Relaxed structures from a DFT study of interstitial Zn at the P core of the Lomer edge dislocation in GaP (F-43m)

They can include metastable forms and reference structures, such as a clean host or a free molecule. Learned potentials proposed many of the starting structures, and made any amorphous part.

The defect in the dipole's cell (Ga280P280Zn, charge -2), relaxed in r2SCAN:
561
Lattice="19.1433 -19.3605 -1.9294 19.1434 19.3605 1.9258 0 0 15.4207" pbc="T T T"
P 29.352 -4.737 -0.051
Ga 19.174 -17.299 -0.002
P 21.189 -15.919 -0.002
P 17.389 -15.845 -0.002
Ga 19.663 -11.767 -0.002
Ga 23.497 -11.809 -0.003
Ga 15.91 -11.674 -0.001
Ga 12.143 -11.518 -0.001
P 25.493 -10.468 -0.004
P 21.599 -10.387 -0.003
P 10.206 -10.259 -0.001
P 14.075 -10.267 -0.001
P 17.822 -10.337 -0.002
Ga 8.293 -6.417 -0.001
Ga 12.121 -6.417 -0.001
Ga 15.876 -6.311 -0.002
Ga 19.604 -6.218 -0.002
Ga 23.466 -6.211 -0.006
Ga 27.404 -6.159 -0.025
Ga 31.299 -6.159 -0.025
P 10.207 -5.164 -0.001
P 6.457 -5.026 -0.001
P 13.957 -5.027 -0.001
P 17.662 -4.842 -0.002
P 21.479 -4.826 -0.001
P 25.371 -4.789 -0.007
P 33.332 -4.789 -0.005
Ga 8.997 -1.192 -0.001
Ga 11.419 -1.193 -0.001
Ga 5.322 -0.791 -0.001
Ga 15.093 -0.791 -0.002
Ga 1.465 -0.712 -0.001
Ga 18.949 -0.712 -0.002
Ga 22.834 -0.653 -0.004
Ga 35.864 -0.658 -0.005
Ga 26.714 -0.619 0
Ga 31.974 -0.61 0
P 18.793 -18.642 1.927
Ga 21.399 -14.553 1.926
Ga 17.595 -14.497 1.93
P 23.408 -13.206 1.925
P 19.552 -13.13 1.927
P 15.835 -12.997 1.926
Ga 10.206 -8.969 1.926
Ga 14.069 -8.973 1.926
Ga 17.829 -8.996 1.926
Ga 21.609 -8.996 1.925
Ga 25.495 -9.031 1.924
P 8.271 -7.707 1.927
P 12.142 -7.708 1.926
P 15.948 -7.628 1.926
P 19.696 -7.59 1.925
P 23.539 -7.617 1.924
P 27.421 -7.581 1.924
Ga 10.207 -3.885 1.926
Ga 6.576 -3.717 1.926
Ga 13.84 -3.718 1.926
Ga 17.47 -3.483 1.925
Zn 29.343 -3.474 1.92
Ga 21.292 -3.443 1.924
Ga 25.194 -3.388 1.923
Ga 33.502 -3.387 1.925
P 8.452 -2.432 1.926
P 11.963 -2.433 1.926
P 4.918 -2.13 1.927
P 15.498 -2.13 1.926
P 19.285 -2.064 1.926
P 23.143 -2.022 1.925
P 27.151 -1.973 1.925
P 31.553 -1.963 1.924
P 35.561 -2.025 1.924
Ga 29.342 -0.659 1.929
Ga 7.861 1.828 1.927
Ga 12.555 1.827 1.926
Ga 3.888 2.012 1.927
Ga 16.526 2.014 1.926
Ga 20.381 2.062 1.927
Ga 24.121 2.158 1.926
Ga 34.567 2.151 1.925
Ga 27.694 2.533 1.924
Ga 31.003 2.541 1.926
P 10.207 2.977 1.927
P 5.992 3.326 1.927
P 14.422 3.326 1.926
P 18.368 3.441 1.927
P 22.161 3.521 1.927
P 25.76 3.759 1.925
P 32.94 3.762 1.926
P 29.345 4.088 1.925
Ga 8.271 7.408 1.925
Ga 12.144 7.407 1.925
Ga 16.061 7.55 1.926
Ga 19.893 7.595 1.926
Ga 23.646 7.686 1.925
Ga 27.412 7.843 1.925
P 10.208 8.868 1.925
P 14.065 8.892 1.925
P 17.957 8.973 1.926
P 21.735 9.024 1.925
P 25.48 9.094 1.925
Ga 23.682 13.05 1.925
Ga 16.093 13.148 1.924
Ga 19.955 13.141 1.926
P 18.08 14.533 1.927
P 21.896 14.519 1.926
Ga 26.713 -0.618 3.849
Ga 31.977 -0.609 3.848
Ga 19.17 -17.298 3.855
P 21.187 -15.919 3.854
P 17.381 -15.847 3.862
Ga 19.664 -11.766 3.855
Ga 23.497 -11.809 3.852
Ga 15.91 -11.673 3.854
Ga 12.143 -11.516 3.851
P 25.493 -10.468 3.852
P 21.6 -10.387 3.853
P 10.206 -10.258 3.853
P 14.075 -10.266 3.853
P 17.822 -10.336 3.853
Ga 8.293 -6.417 3.854
Ga 12.121 -6.417 3.853
Ga 15.876 -6.311 3.853
Ga 19.604 -6.217 3.852
Ga 23.466 -6.209 3.853
Ga 27.405 -6.157 3.871
Ga 31.299 -6.159 3.872
P 10.207 -5.164 3.854
P 6.457 -5.026 3.854
P 13.957 -5.026 3.854
P 17.662 -4.842 3.853
P 21.48 -4.825 3.851
P 25.372 -4.787 3.853
P 33.332 -4.789 3.853
P 29.353 -4.735 3.894
Ga 8.997 -1.193 3.854
Ga 11.419 -1.194 3.854
Ga 5.323 -0.792 3.855
Ga 15.093 -0.791 3.854
Ga 1.467 -0.712 3.855
Ga 18.949 -0.712 3.853
Ga 22.836 -0.654 3.855
Ga 35.867 -0.657 3.853
P 7.427 0.511 3.854
P 12.988 0.51 3.854
P 3.522 0.666 3.855
P 16.893 0.668 3.853
P 20.767 0.718 3.854
P 34.085 0.84 3.856
P 24.612 0.851 3.857
P 28.223 1.25 3.869
P 30.474 1.256 3.869
Ga 10.207 4.445 3.854
Ga 6.153 4.71 3.854
Ga 14.261 4.71 3.854
Ga 18.158 4.807 3.854
Ga 21.957 4.865 3.859
Ga 25.658 5.08 3.852
Ga 33.04 5.082 3.853
Ga 29.347 5.341 3.851
P 8.248 5.961 3.854
P 12.166 5.961 3.854
P 16.149 6.154 3.854
P 20.002 6.233 3.856
P 23.72 6.362 3.853
P 27.419 6.561 3.852
P 31.277 6.561 3.851
Ga 10.208 10.319 3.853
Ga 14.063 10.329 3.853
Ga 17.949 10.364 3.854
Ga 21.728 10.364 3.853
Ga 25.487 10.388 3.852
P 16.018 11.743 3.853
P 23.609 11.733 3.853
P 12.138 11.78 3.853
P 19.862 11.77 3.853
Ga 18.268 15.915 3.853
Ga 22.09 15.878 3.853
P 20.274 17.297 3.853
P 18.781 -18.647 5.78
Ga 21.397 -14.553 5.781
Ga 17.594 -14.497 5.787
P 23.407 -13.208 5.779
P 19.551 -13.13 5.784
P 15.839 -12.99 5.786
Ga 10.206 -8.967 5.78
Ga 14.068 -8.972 5.78
Ga 17.829 -8.994 5.78
Ga 21.607 -8.996 5.78
Ga 25.486 -9.042 5.786
P 8.271 -7.706 5.781
P 12.141 -7.707 5.781
P 15.948 -7.627 5.781
P 19.696 -7.589 5.779
P 23.537 -7.619 5.78
P 27.41 -7.598 5.79
Ga 10.207 -3.885 5.782
Ga 6.574 -3.717 5.782
Ga 13.842 -3.718 5.782
Ga 17.475 -3.483 5.78
Ga 21.304 -3.446 5.778
Ga 25.246 -3.379 5.776
Ga 33.455 -3.379 5.775
Ga 29.349 -3.265 5.78
P 8.451 -2.432 5.782
P 11.964 -2.433 5.782
P 4.915 -2.131 5.782
P 15.501 -2.131 5.781
P 19.293 -2.066 5.78
P 23.163 -2.031 5.777
P 27.176 -1.95 5.774
P 35.542 -2.033 5.776
P 31.527 -1.947 5.772
Ga 7.86 1.828 5.782
Ga 12.556 1.827 5.781
Ga 3.886 2.012 5.783
Ga 16.529 2.013 5.781
Ga 20.386 2.063 5.782
Ga 24.138 2.148 5.782
Ga 34.553 2.143 5.78
Ga 27.68 2.558 5.777
Ga 31.011 2.561 5.778
P 10.207 2.976 5.781
P 5.991 3.326 5.782
P 14.423 3.326 5.782
P 18.371 3.441 5.782
P 22.17 3.518 5.793
P 25.747 3.778 5.791
P 32.947 3.777 5.789
P 29.345 4.1 5.781
Ga 8.271 7.408 5.782
Ga 12.144 7.408 5.782
Ga 16.06 7.551 5.782
Ga 19.891 7.597 5.783
Ga 23.646 7.687 5.78
Ga 27.412 7.845 5.778
P 10.208 8.868 5.781
P 14.065 8.892 5.781
P 17.956 8.975 5.782
P 21.734 9.025 5.78
P 25.48 9.095 5.779
Ga 23.682 13.05 5.78
Ga 16.092 13.149 5.782
Ga 19.955 13.141 5.78
P 18.08 14.533 5.779
P 21.896 14.519 5.78
Ga 19.163 -17.302 7.708
P 17.365 -15.862 7.708
P 21.181 -15.922 7.707
Ga 19.665 -11.763 7.708
Ga 23.493 -11.814 7.708
Ga 15.914 -11.665 7.709
Ga 12.142 -11.511 7.709
P 25.49 -10.477 7.709
P 21.601 -10.386 7.707
P 10.206 -10.254 7.71
P 14.075 -10.263 7.709
P 17.826 -10.331 7.709
Ga 8.293 -6.417 7.71
Ga 12.121 -6.417 7.709
Ga 15.876 -6.312 7.709
Ga 19.604 -6.218 7.708
Ga 23.463 -6.212 7.707
Ga 27.387 -6.152 7.712
Ga 31.315 -6.154 7.712
P 10.207 -5.164 7.709
P 6.457 -5.026 7.71
P 13.957 -5.027 7.709
P 17.662 -4.843 7.708
P 21.48 -4.826 7.707
P 25.367 -4.784 7.706
P 33.335 -4.783 7.706
P 29.353 -4.697 7.717
Ga 8.997 -1.193 7.709
Ga 11.419 -1.193 7.709
Ga 5.319 -0.793 7.71
Ga 15.097 -0.792 7.708
Ga 1.458 -0.715 7.709
Ga 18.957 -0.714 7.708
Ga 22.848 -0.669 7.705
Ga 35.853 -0.67 7.704
Ga 26.792 -0.597 7.696
Ga 31.903 -0.595 7.696
P 7.424 0.51 7.709
P 12.991 0.509 7.708
P 3.515 0.664 7.709
P 16.899 0.665 7.708
P 20.777 0.716 7.708
P 24.657 0.802 7.701
P 34.042 0.798 7.701
P 28.227 1.288 7.709
P 30.466 1.287 7.708
Ga 10.207 4.443 7.709
Ga 6.152 4.709 7.709
Ga 14.262 4.709 7.709
Ga 18.159 4.807 7.709
Ga 21.957 4.867 7.717
Ga 25.651 5.094 7.712
Ga 33.044 5.093 7.711
Ga 29.347 5.356 7.702
P 8.248 5.958 7.708
P 12.166 5.958 7.708
P 16.15 6.153 7.708
P 20.001 6.235 7.714
P 23.713 6.372 7.713
P 27.416 6.57 7.709
P 31.28 6.569 7.708
Ga 10.208 10.311 7.713
Ga 14.073 10.317 7.716
Ga 17.95 10.365 7.709
Ga 21.728 10.366 7.707
Ga 25.488 10.389 7.707
P 16.02 11.742 7.709
P 23.609 11.734 7.707
P 12.15 11.761 7.72
P 19.862 11.771 7.707
Ga 18.256 15.911 7.706
Ga 22.085 15.877 7.708
P 20.266 17.295 7.707
P 18.781 -18.647 9.636
Ga 21.395 -14.556 9.634
Ga 17.593 -14.498 9.63
P 23.404 -13.211 9.634
P 19.55 -13.131 9.632
P 15.84 -12.99 9.632
Ga 10.206 -8.967 9.639
Ga 14.068 -8.972 9.638
Ga 17.829 -8.994 9.637
Ga 21.606 -8.997 9.635
Ga 25.486 -9.042 9.634
P 8.271 -7.706 9.638
P 12.141 -7.706 9.638
P 15.948 -7.627 9.637
P 19.696 -7.589 9.636
P 23.537 -7.619 9.635
P 27.413 -7.592 9.634
Ga 10.207 -3.885 9.637
Ga 6.574 -3.717 9.637
Ga 13.842 -3.717 9.637
Ga 17.475 -3.483 9.636
Ga 21.302 -3.449 9.635
Ga 25.24 -3.381 9.634
Ga 33.461 -3.382 9.634
Ga 29.35 -3.258 9.632
P 8.451 -2.432 9.637
P 11.964 -2.433 9.637
P 4.914 -2.131 9.637
P 15.501 -2.131 9.636
P 19.294 -2.066 9.636
P 23.16 -2.033 9.635
P 35.543 -2.034 9.634
P 27.164 -1.941 9.634
P 31.537 -1.939 9.634
Ga 7.858 1.827 9.636
Ga 12.558 1.826 9.636
Ga 3.881 2.01 9.637
Ga 16.534 2.011 9.636
Ga 20.392 2.06 9.636
Ga 24.169 2.121 9.636
Ga 34.526 2.119 9.634
Ga 27.699 2.563 9.637
Ga 30.995 2.562 9.636
P 10.207 2.974 9.636
P 5.988 3.323 9.636
P 14.427 3.323 9.636
P 18.376 3.439 9.636
P 22.188 3.501 9.636
P 25.757 3.771 9.636
P 32.938 3.768 9.635
P 29.347 4.116 9.635
Ga 8.27 7.402 9.637
Ga 12.146 7.402 9.637
Ga 16.064 7.545 9.637
Ga 19.888 7.601 9.637
Ga 23.642 7.696 9.637
Ga 27.411 7.851 9.636
P 10.208 8.861 9.638
P 14.069 8.882 9.638
P 17.954 8.977 9.637
P 21.73 9.03 9.636
P 25.479 9.1 9.636
Ga 23.682 13.049 9.636
Ga 16.095 13.148 9.636
Ga 19.955 13.141 9.636
P 18.079 14.533 9.635
P 21.896 14.518 9.636
P 29.353 -4.698 11.546
Ga 19.169 -17.299 11.563
P 21.185 -15.921 11.562
P 17.38 -15.849 11.555
Ga 19.662 -11.767 11.561
Ga 23.492 -11.815 11.561
Ga 15.909 -11.674 11.564
Ga 12.143 -11.516 11.567
P 25.489 -10.478 11.559
P 21.598 -10.389 11.561
P 10.206 -10.258 11.565
P 14.075 -10.266 11.565
P 17.821 -10.337 11.564
Ga 8.293 -6.417 11.566
Ga 12.121 -6.417 11.565
Ga 15.876 -6.311 11.564
Ga 19.604 -6.218 11.564
Ga 23.463 -6.212 11.562
Ga 27.387 -6.152 11.555
Ga 31.315 -6.155 11.554
P 10.207 -5.164 11.565
P 6.457 -5.025 11.565
P 13.957 -5.026 11.565
P 17.662 -4.842 11.564
P 21.48 -4.826 11.564
P 25.367 -4.784 11.561
P 33.335 -4.784 11.562
Ga 8.997 -1.192 11.564
Ga 11.419 -1.193 11.564
Ga 5.319 -0.793 11.565
Ga 15.097 -0.792 11.564
Ga 1.458 -0.715 11.566
Ga 18.957 -0.714 11.564
Ga 22.848 -0.669 11.566
Ga 35.853 -0.67 11.564
Ga 26.792 -0.597 11.572
Ga 31.903 -0.595 11.572
P 7.424 0.51 11.565
P 12.991 0.509 11.564
P 3.515 0.664 11.565
P 16.899 0.665 11.564
P 20.777 0.715 11.564
P 24.657 0.802 11.571
P 34.041 0.798 11.567
P 28.227 1.287 11.563
P 30.467 1.287 11.563
Ga 10.207 4.441 11.563
Ga 6.151 4.707 11.564
Ga 14.264 4.707 11.563
Ga 18.161 4.805 11.563
Ga 21.959 4.865 11.556
Ga 25.652 5.092 11.561
Ga 33.045 5.093 11.558
Ga 29.347 5.356 11.569
P 8.247 5.955 11.563
P 12.167 5.955 11.563
P 16.153 6.149 11.563
P 20.003 6.233 11.559
P 23.714 6.371 11.56
P 27.416 6.57 11.562
P 31.28 6.568 11.562
Ga 10.208 10.31 11.563
Ga 14.072 10.316 11.563
Ga 17.949 10.365 11.565
Ga 21.728 10.366 11.565
Ga 25.488 10.389 11.565
P 16.018 11.743 11.564
P 23.609 11.735 11.564
P 12.146 11.767 11.563
P 19.861 11.771 11.565
Ga 18.257 15.909 11.564
Ga 22.085 15.877 11.564
P 20.265 17.294 11.563
P 18.79 -18.643 13.491
Ga 21.398 -14.554 13.49
Ga 17.594 -14.498 13.487
P 23.407 -13.208 13.491
P 19.552 -13.131 13.489
P 15.835 -12.997 13.492
Ga 10.207 -8.969 13.493
Ga 14.069 -8.973 13.492
Ga 17.828 -8.997 13.491
Ga 21.605 -8.998 13.489
Ga 25.485 -9.043 13.482
P 8.271 -7.707 13.493
P 12.142 -7.707 13.492
P 15.948 -7.628 13.492
P 19.695 -7.591 13.491
P 23.536 -7.621 13.488
P 27.41 -7.599 13.476
Ga 10.207 -3.884 13.492
Ga 6.574 -3.716 13.492
Ga 13.842 -3.717 13.492
Ga 17.475 -3.483 13.491
Ga 21.304 -3.446 13.493
Ga 25.245 -3.38 13.492
Ga 33.454 -3.38 13.493
Ga 29.348 -3.268 13.483
P 8.451 -2.431 13.492
P 11.964 -2.433 13.492
P 4.914 -2.13 13.493
P 15.501 -2.131 13.492
P 19.293 -2.066 13.492
P 23.162 -2.031 13.494
P 27.175 -1.952 13.494
P 35.54 -2.033 13.492
P 31.526 -1.948 13.496
Ga 7.859 1.827 13.492
Ga 12.557 1.827 13.491
Ga 3.885 2.011 13.492
Ga 16.529 2.012 13.491
Ga 20.386 2.063 13.49
Ga 24.139 2.147 13.492
Ga 34.551 2.141 13.49
Ga 27.683 2.554 13.499
Ga 31.013 2.564 13.49
P 10.207 2.975 13.492
P 5.99 3.324 13.492
P 14.424 3.325 13.491
P 18.372 3.44 13.491
P 22.171 3.516 13.481
P 25.749 3.776 13.483
P 32.949 3.779 13.481
P 29.345 4.101 13.49
Ga 8.269 7.402 13.49
Ga 12.146 7.401 13.49
Ga 16.065 7.544 13.49
Ga 19.893 7.595 13.489
Ga 23.647 7.686 13.492
Ga 27.412 7.845 13.493
P 10.208 8.861 13.489
P 14.07 8.881 13.489
P 17.958 8.973 13.49
P 21.735 9.024 13.491
P 25.48 9.095 13.492
Ga 16.095 13.148 13.492
Ga 19.955 13.141 13.492
Ga 23.682 13.05 13.492
P 18.079 14.533 13.492
P 21.895 14.519 13.492
P 7.426 0.511 15.42
P 12.988 0.51 15.419
P 3.521 0.666 15.421
P 16.893 0.668 15.419
P 20.765 0.719 15.418
P 34.081 0.838 15.414
P 24.611 0.85 15.416
P 28.23 1.243 15.405
P 30.48 1.262 15.4
Ga 10.207 4.443 15.419
Ga 6.152 4.709 15.419
Ga 14.262 4.709 15.419
Ga 18.159 4.806 15.419
Ga 21.957 4.865 15.414
Ga 25.658 5.08 15.419
Ga 33.04 5.082 15.418
Ga 29.348 5.341 15.42
P 8.248 5.958 15.419
P 12.166 5.958 15.419
P 16.15 6.153 15.42
P 20.002 6.233 15.417
P 23.72 6.362 15.419
P 27.419 6.561 15.419
P 31.277 6.561 15.419
Ga 10.208 10.31 15.413
Ga 14.073 10.316 15.411
Ga 17.952 10.362 15.418
Ga 21.729 10.364 15.419
Ga 25.488 10.388 15.419
P 16.021 11.74 15.417
P 23.609 11.733 15.419
P 12.15 11.76 15.406
P 19.863 11.769 15.419
Ga 18.255 15.912 15.421
Ga 22.084 15.878 15.419
P 20.265 17.295 15.42
